Computed values

[PBEsol] Ba3STeSe in P2/m: formation enthalpy = -1.95 eV per atom